First-principles data

When the neutral point defect V_Cu in cubic CuPtSb (F-43m) (periodic cell with 24 atoms) is calculated with r2SCAN, the mean outward shift of the defect site's first shell of neighbours is 0.032 Å and the largest shift of a host atom is 0.032 Å.